Simulation summary

| Crystal | Space group | Case | Theory | Remark | net magnetization [μB per atom] |
|---|---|---|---|---|---|
| NaFeGe$_2$O$_6$ pyroxene(110) | - | 13.1 Å thin film | r²SCAN | not the ground state | 0.50 |
| Zr$_2$VTe$_6$ | C2/m | two-dimensional crystal, 2L | r2SCAN+D3(BJ) | - | 0.18 |
| WCo$_3$ | - | (100) slab, ~8 Å thick ({0001} of the parent hexagonal lattice) | HISS | - | 1.06 |
| CrPdAs | Pnma | - | PBEsol | - | 1.00 |
| GdPtP(11-20) | P-6m2 | 4.1 Å thin film | PBEsol | - | 2.34 |
| Co$_3$Pd$_2$Ni$_3$ | R3m | - | OFR2 | - | 0.99 |
| RbCoBiCl$_6$ | P312 | - | r²SCAN | - | 0.33 |
| PbMn2O6 | P-31m | (11-20) surface, 4.9 Å film | PBEsol | not the ground state | 0.44 |